Simulation summary

Calculations on SnZrSr<sub>2</sub>O<sub>6</sub> in Fm-3m, no. 225 with r2SCAN shifted to the HSE06 gap yield a refractive index extrapolated to infinite wavelength of 1.93, an electronic dielectric constant of 3.72, a refractive index at a wavelength of 589 nm of 1.96, an Abbe value of 42, a threshold energy for direct absorption of 1 per micrometer of 6.32 eV and a calculated onset–gap separation (E<sub>onset</sub> − E<sub>gap</sub>) of 0.43 eV.
With r2SCAN+rVV10 shifted to the HSE06 gap, we obtain for HfRa<sub>2</sub>Se<sub>2</sub>S<sub>2</sub> in I4/mmm, no. 139 a refractive index extrapolated to infinite wavelength of 2.54, an electronic dielectric constant of 6.43, a refractive index at a wavelength of 589 nm of 2.81, a long-wavelength refractive-index anisotropy of 0.011, a birefringence at a wavelength of 589 nm of 0.009 and a threshold energy for direct absorption of 1 per micrometer of 2.41 eV.
With r2SCAN+rVV10 shifted to the HSE06 gap, we obtain for Sc<sub>2</sub>YTl<sub>3</sub>Se<sub>6</sub> in C2/m, no. 12 a refractive index extrapolated to infinite wavelength of 2.86, an electronic dielectric constant of 8.19, a refractive index at a wavelength of 589 nm of 3.22, a long-wavelength refractive-index anisotropy of 0.143, a birefringence at a wavelength of 589 nm of 0.240 and a threshold energy for direct absorption of 1 per micrometer of 2.33 eV.
With r2SCAN+rVV10 shifted to the HSE06 gap, we obtain for C<sub>14</sub>H<sub>14</sub>N<sub>4</sub>O<sub>7</sub> in P2<sub>1</sub>, no. 4 a refractive index extrapolated to infinite wavelength of 1.80, an electronic dielectric constant of 3.23, a refractive index at a wavelength of 589 nm of 1.93, a long-wavelength refractive-index anisotropy of 0.441, a birefringence at a wavelength of 589 nm of 0.660 and a threshold energy for direct absorption of 1 per micrometer of 2.62 eV.
With r2SCAN shifted to the HSE06 gap, we obtain for ZnCaP<sub>2</sub>O<sub>7</sub> in P2<sub>1</sub>/c, no. 14 a refractive index extrapolated to infinite wavelength of 1.65, an electronic dielectric constant of 2.71, a refractive index at a wavelength of 589 nm of 1.66, a long-wavelength refractive-index anisotropy of 0.018, a birefringence at a wavelength of 589 nm of 0.019 and an Abbe value of 77.
With r2SCAN+rVV10 shifted to the HSE06 gap, we obtain for PmCeRb<sub>2</sub>S<sub>4</sub> in P2/m, no. 10 a refractive index extrapolated to infinite wavelength of 2.00, an electronic dielectric constant of 4.00, a refractive index at a wavelength of 589 nm of 2.05, a long-wavelength refractive-index anisotropy of 0.088, a birefringence at a wavelength of 589 nm of 0.103 and an Abbe value of 24.
Calculations on LuIn(BO3)2 in R-3 with r2SCAN shifted to the HSE06 gap yield a refractive index extrapolated to infinite wavelength of 1.79, an electronic dielectric constant of 3.19, a refractive index at a wavelength of 589 nm of 1.80, a long-wavelength refractive-index anisotropy of 0.065, a birefringence at a wavelength of 589 nm of 0.068 and an Abbe value of 61.
Calculations on C<sub>16</sub>H<sub>8</sub>O<sub>3</sub> in P-1, no. 2 with r2SCAN+rVV10 shifted to the HSE06 gap yield a refractive index extrapolated to infinite wavelength of 2.00, an electronic dielectric constant of 4.01, a refractive index at a wavelength of 589 nm of 2.22, a long-wavelength refractive-index anisotropy of 0.953, a birefringence at a wavelength of 589 nm of 1.359 and a threshold energy for direct absorption of 1 per micrometer of 2.76 eV.
With r2SCAN shifted to the HSE06 gap, we obtain for UCd<sub>2</sub>SrO<sub>6</sub> in R3, no. 146 a refractive index extrapolated to infinite wavelength of 2.00, an electronic dielectric constant of 4.01, a refractive index at a wavelength of 589 nm of 2.05, a long-wavelength refractive-index anisotropy of 0.033, a birefringence at a wavelength of 589 nm of 0.037 and an Abbe value of 27.
Calculations on PaPbNS<sub>2</sub> in P4/nmm, no. 129 with r2SCAN+rVV10 shifted to the HSE06 gap yield a refractive index extrapolated to infinite wavelength of 3.44, an electronic dielectric constant of 11.8, a refractive index at a wavelength of 589 nm of 4.17, a long-wavelength refractive-index anisotropy of 0.200, a birefringence at a wavelength of 589 nm of 0.231 and a threshold energy for direct absorption of 1 per micrometer of 1.57 eV.
With r2SCAN+rVV10 shifted to the HSE06 gap, we obtain for C8H10N16O5 in C2/c a refractive index extrapolated to infinite wavelength of 1.93, an electronic dielectric constant of 3.73, a refractive index at a wavelength of 589 nm of 2.03, a long-wavelength refractive-index anisotropy of 0.460, a birefringence at a wavelength of 589 nm of 0.554 and an Abbe value of 10.
With r2SCAN shifted to the HSE06 gap, we obtain for ZrZnO<sub>3</sub> in R-3c, no. 167 a refractive index extrapolated to infinite wavelength of 2.04, an electronic dielectric constant of 4.15, a refractive index at a wavelength of 589 nm of 2.08, a long-wavelength refractive-index anisotropy of 0.035, a birefringence at a wavelength of 589 nm of 0.037 and an Abbe value of 36.
Calculations on Ba4ZnIr2O10 in Cmc21 with r2SCAN shifted to the HSE06 gap yield a refractive index extrapolated to infinite wavelength of 2.61, an electronic dielectric constant of 6.81, a refractive index at a wavelength of 589 nm of 2.12, a long-wavelength refractive-index anisotropy of 0.461, a birefringence at a wavelength of 589 nm of 0.303 and a threshold energy for direct absorption of 1 per micrometer of 1.29 eV.
With r2SCAN shifted to the HSE06 gap, we obtain for CeLi<sub>2</sub>F<sub>6</sub> in P-31m, no. 162 a refractive index extrapolated to infinite wavelength of 1.57, an electronic dielectric constant of 2.47, a refractive index at a wavelength of 589 nm of 1.59, a long-wavelength refractive-index anisotropy of 0.018, a birefringence at a wavelength of 589 nm of 0.020 and an Abbe value of 39.
With r2SCAN shifted to the HSE06 gap+SOC, we obtain for MgBiAtO<sub>6</sub> in P312, no. 149 a refractive index extrapolated to infinite wavelength of 2.58, an electronic dielectric constant of 6.63, a refractive index at a wavelength of 589 nm of 2.48, a long-wavelength refractive-index anisotropy of 0.034, a birefringence at a wavelength of 589 nm of 0.167 and a threshold energy for direct absorption of 1 per micrometer of 1.08 eV.
With r2SCAN+U shifted to the HSE06 gap, we obtain for Cr<sub>2</sub>Mn<sub>3</sub>Ca<sub>2</sub>Ba<sub>7</sub>O<sub>20</sub> in C2/m, no. 12 a refractive index extrapolated to infinite wavelength of 2.03, an electronic dielectric constant of 4.11, a refractive index at a wavelength of 589 nm of 2.10, a long-wavelength refractive-index anisotropy of 0.094, a birefringence at a wavelength of 589 nm of 0.114 and a threshold energy for direct absorption of 1 per micrometer of 2.30 eV.